DFT results

According to r²SCAN on HSE06 geometries, a vacancy of B in h-BN (P63/mmc) (at the measured lattice, charge -1, spin 1, about D3h symmetry) has a spin population summed over all B atoms of 0.02 electrons and a spin population summed over all N atoms of 1.98 electrons.

According to scalar-relativistic PBE0, the isolated neutral Mg–S diatomic system (lowest electronic state found, unrestricted calculation) (remark: unlike r2SCAN's) has an excess of α over β electrons at an interatomic distance of 0.125 Å of 2, an excess of α over β electrons at an interatomic distance of 0.15 Å of 2 and an excess of α over β electrons at an interatomic distance of 0.3 Å of 2.

According to PBEsol with a finer k-mesh on r²SCAN+rVV10 geometries, the Mo/o-Hf0.5Zr0.5O2/Mo stack in short circuit ((001)-oriented Pca2_1 film, (110)-oriented metal) (8 cation planes thick, ordered alloy, bcc Mo strained to fit the film, abrupt single-domain model, polarization counted from cubic fluorite, polarized from bottom to top, with one O vacancy between cation planes 2 and 3 from the bottom, on a site that is fourfold in the bulk, one per 79 Å², neutral cell) (remark: not checked against measurements) has an uncorrected energy cost of creating a vacancy, taking O2 at 0 K as the reference state of 5.95 eV.

According to PW6B95-D3(BJ)//ωB97X-D3(BJ), the ligand redistribution BCl3(g) + AlH(CH3)2(g) → BHCl2(g) + Al(CH3)2Cl(g) (remark: not checked against measurements) has an enthalpy change from reactants to products at 298 K of -99.3 kJ/mol.

At the r2SCAN meta-GGA level, an In atom (bonded to 6 O; 2.55 Å from the defect) at interstitial H (charge -1; as a hydroxyl; nearest metals In at 2.5 Å, In at 2.5 Å, In at 2.8 Å, Zn at 2.8 Å and In at 3.0 Å) in amorphous InGaZnO4 (cooled at 270 K/ps) (remark: such values missed their lab check, which had only other elements; a learned potential made the glass; metals trap two of the electrons, and in HSE06 such forms are almost never as stable as charge +1) shows a C_Q(¹¹⁵In) of -183 MHz and a quadrupolar asymmetry parameter ηQ of 0.15.

At the transition-state theory with Eckart tunneling on PBE0-D3(BJ)//ωB97X-D3(BJ) level, the gas-phase ligand exchange Ir(acac)(CO)2 + AlH3 → IrH(CO)2 + AlH2(acac) (acac: acetylacetonate) (remark: not checked against measurements; in ωB97M-V at 300 °C it's limited by collisions, so only an upper bound; part of the path wasn't followed, so the barrier may be higher; overstated, as the saddle lies below the reactants) shows a log₁₀ of the rate coefficient in cm³ molecule⁻¹ s⁻¹ at 100 °C in the high-pressure limit of -9.4, a log₁₀ of the rate coefficient in cm³ molecule⁻¹ s⁻¹ at 200 °C in the high-pressure limit of -9.3, a log₁₀ of the rate coefficient in cm³ molecule⁻¹ s⁻¹ at 300 °C in the high-pressure limit of -9.5 and a log₁₀ of the rate coefficient in cm³ molecule⁻¹ s⁻¹ at 400 °C in the high-pressure limit of -9.8.

According to ωB97M-V/SMD//B3LYP-D4, Si–N bond rupture upon H3PO4 attack on the silicon nitride model compound Si(NH2)2F-NHSiH3 in aqueous media (microsolvated by 2 extra waters, 1 mol/L etchant, associative route) (remark: this method missed its lab check) has an electronic energy ΔE of the third reaction intermediate (adduct) measured from the separated reactants of -145.5 kJ/mol, an electronic energy of TS4 (H transfer) relative to the separated reactants of -142.3 kJ/mol, an electronic energy of the fourth intermediate (an adduct) with respect to the isolated reactants of -150.9 kJ/mol, an electronic energy of the fifth transition state relative to the separated reactants (H transfer) of -145.0 kJ/mol, an electronic energy of the 5th intermediate (adduct) minus the sum of the electronic energies of the isolated reactants of -183.1 kJ/mol and an electronic energy of the sixth transition state relative to the separated reactants (Si-N breaks) of -145.8 kJ/mol.

At the ωB97M-V without VV10//ωB97X-D3(BJ) level, gaseous WF4Cl (name: chlorotetrafluorotungsten) (remark: not checked against measurements) shows an orientationally averaged static electronic polarizability of 8.29 Å3.

At the transition-state theory on rev-vdW-DF2//r²SCAN+rVV10 level, the reaction Ru(cymene)(chd) → Ru(cymene)* + chd* (with further changes of bonds; Ru(cymene)(chd) = (1,3-cyclohexadiene)(p-cymene)ruthenium) on bare C54-TiSi2(001) slab (at a gas pressure of 10 Pa, in a 1.57 nm² simulation cell) (remark: this method missed its lab check on sticking probabilities; a higher saddle may lie on the way; the adsorbed molecule has a nearly broken bond; the slab has a lower form; with estimated vibrations) shows a log10 of the first-order rate constant for reaction of the adsorbed species, in s⁻¹, at 250 °C of 6.5.

At the ωB97M-V//ωB97X-D3(BJ) level, the ionizing electron–RhF2(OH) collision in the gas phase that yields the RhF2 cation, a neutral OH fragment and 2 free electrons (remark: not checked against measurements) shows a minimum energy thermochemically required for the reaction at 0 K of 12.60 eV.

According to HSE06 ΔSCF on r²SCAN+rVV10 geometries, an O atom (bonded to H and C, and to Hf of the surface; donating an H bond to O) of intact adsorbed BuOH on hydroxylated monoclinic HfO2(-111), with 2.3 terminal OH and 2.3 bridging OH per nm² (coverage 0.76 per nm²) (remark: not checked against measurements) has a core-level O 1s binding-energy shift (relative to O bonded to H and C in gaseous BuOH) of -0.70 eV.

According to PBE0-D3(BJ)/SMD//B3LYP-D4 with 12 explicit outer waters, the aqueous equilibrium [Ru(C2H8N2)(H2O)4]³⁺ ⇌ [Ru(C2H8N2)(OH)(H2O)3]²⁺ + H⁺ (ligand, in any protonation state: ethylenediamine) (remark: the same calculation in ωB97M-V/SMD missed its lab check; the method's mean absolute error on like measurements is 2.2 log units) has an acid ionization constant (pK_a) at 25 °C of -0.5.

At the HSE06 hybrid DFT level, a nearest-neighbor Al_Si–Al_Si pair in diamond cubic Si (Fd-3m, no. 227) (ground-state structure at each charge state q) shows a hydrostatic strain-induced shift in formation energy for charge state q = -1 at ΔV/V = -1.5%, with EF at the valence band maximum of 103 meV, a hydrostatic strain-induced shift in formation energy for charge state q = -1 at ΔV/V = +1.5%, with EF at the valence band maximum of -103 meV, a change in defect formation energy at -2% biaxial strain in the (001) plane, most favorable orientation, charge state -1, Fermi level at the VBM of 46 meV, a change in defect formation energy at +2% biaxial strain in the (001) plane, most favorable orientation, charge state -1, Fermi level at the VBM of -364 meV, a strain-induced shift in formation energy for the lowest-energy defect orientation, uniaxial stress along [110], -1% strain, q = -1, EF = E_VBM of -66 meV and a strain-induced shift in formation energy for the lowest-energy defect orientation, uniaxial stress along [110], +1% strain, q = -1, EF = E_VBM of -106 meV.

At the RPBE level, the hcp Ru(0001) / 1 atomic plane of bcc Ta(110) / hcp Ru(0001) junction (bottom/middle/top, surface cell ratio 11:9:11, ε_max = 0.1%, in-plane rotation of close-packed rows between adjacent crystals 5° (lower interface), 5° (upper interface)) (remark: the same calculation in r2SCAN missed its lab check; an idealized interface) shows an interfacial adhesion energy between the Ta and the upper Ru of 4.69 J m-2.

According to r²SCAN+rVV10 with HSE06 band edges, Zn_W in 2H-WSe2 has a zero-phonon line for hole capture in charge state -2 of 1.11 eV, a relaxation energy for hole capture in charge state -2 of 0.04 eV and a PL band width W(300 K) for hole capture by the -2 state of 0.11 eV.

At the rev-vdW-DF2 level, solid Al(tBu)3 (molecular crystal, space group P21/c, 8 formula units per primitive cell, an ordered model of a disordered crystal) shows a mean distance between bonded aluminum and carbon atoms of 2.024 Å, a shortest intermolecular hydrogen–hydrogen contact distance of 2.16 Å, a shortest C···H contact between neighbouring molecules of 2.86 Å, a shortest intermolecular carbon–carbon contact distance of 3.52 Å and a shortest Al···C contact between neighbouring molecules of 2.85 Å.

At the LAK on r²SCAN geometries level, a Ga atom (bonded to 5 O; to 4 O without the defect; 2.21 Å from the defect) at an O vacancy holding one H (charge -1; as H on metal; the missing O was bonded to 2 Ga and 1 Zn; nearest metals Ga at 1.4 Å, Zn at 1.5 Å, Ga at 2.1 Å, Zn at 3.1 Å and Ga at 3.3 Å) in amorphous Ga-Zn mixed oxide with a molar Ga-to-Zn ratio of 2:1 (remark: such values missed their lab check; a learned potential made the glass; metals trap two of the electrons, and in HSE06 such forms are almost never as stable as charge +1) shows a gallium-71 quadrupolar coupling C_Q of -16.6 MHz.

At the PBE0-D3(BJ)//ωB97X-D3(BJ) level, an intermediate in the oxidative addition reaction Pt(CH3)2 + Si2H6 → Pt(SiH3)2(CH3)2 in the gas phase (singlet state, old and new bonds both present) (remark: not checked against measurements) shows a relative enthalpy ΔH at 298 K (isolated reactants taken as zero) of -148.6 kJ/mol.

At the HSE06 ΔSCF on r²SCAN+rVV10 geometries level, a C atom (bonded to H and 2 C; C-C 1.35 to 1.50 Å) of gaseous 1-ethylcyclopentadiene (EtCpH) (molecule in vacuo) shows a C 1s ionization potential (IP, relative to vacuum, aligned to one experimental line) of 289.73 eV and a C 1s binding energy shift relative to C bonded to 4 H in gas-phase CH4 of -1.11 eV.

At the transition-state theory on HSE06-D3(BJ)//r²SCAN+rVV10 (no better than guessing on published processes) level, the initial uptake of MoCl5 with no inhibitor on amorphous WO3 surface (4.1 OH nm⁻²) representing the native oxide on W compared with the amorphous SiO2 surface (4.1 OH nm⁻²) (precursor pressure of 10 Pa) (remark: r2SCAN+rVV10 missed its lab check on sticking probabilities; first steps on ideal surfaces, not a film's selectivity; one patch of a glass that a learned potential made; the limits are for a further step that takes 1 s or no time; the slab has a lower form; this approach missed its lab check on selectivity; uptake on SiO2 may be too low; uptake on oxidised W may be too low) shows a lower limit of the base-10 logarithm of the rate of uptake on oxidised W relative to that on SiO2 at 250 °C of -2.7, a lower limit of the base-10 logarithm of the rate of uptake on oxidised W relative to that on SiO2 at 400 °C of -2.0, a lower limit of the base-10 logarithm of the rate of uptake on oxidised W relative to that on SiO2 at 550 °C of -1.6, an upper limit of log10 of the uptake rate on oxidised W over that on SiO2 at 250 °C of 0.3, an upper limit of log10 of the uptake rate on oxidised W over that on SiO2 at 400 °C of 1.1 and an upper limit of log10 of the uptake rate on oxidised W over that on SiO2 at 550 °C of 1.6.

According to optB88-vdW//r²SCAN+rVV10, the reaction Et2S → C4H9S* + H* (by C-H scission; Et2S = diethyl sulfide) on clean Mo(110) surface (simulation cell cross-section 1.12 nm²) (remark: not checked against measurements) has an annealed-surface reaction energy, separated reactants to adsorbed products of -2.43 eV.

According to transition-state theory on CCSD(T)//PBE0-D3(BJ), the gas-phase reaction AlMe2(nPr) → AlHMe2 + propene (remark: not checked against measurements) has a log10[k∞(200 °C)/s⁻¹] of -1.3, a log10[k∞(300 °C)/s⁻¹] of 1.2 and a log10[k∞(400 °C)/s⁻¹] of 3.0.

According to DD-RSH-CAM, Mo_La in A-La2O3 (remark: the carriers may be the host's own; a charge may not be stable) has a max. stable charge state q of 4 e.

At the r2SCAN meta-GGA level, Nb (Im-3m, no. 229) (pure shear stress on the (123) plane in the [-1-11] direction) (remark: the structure may change to another form before the highest stress) shows a ΔV/V0 at shear strain γ = 17.5% of 0.8 %, a ΔV/V0 at shear strain γ = 21% of 1.2 %, a ΔV/V0 at shear strain γ = 22.8% of 1.3 % and a ΔV/V0 at shear strain γ = 24.5% of 1.5 %.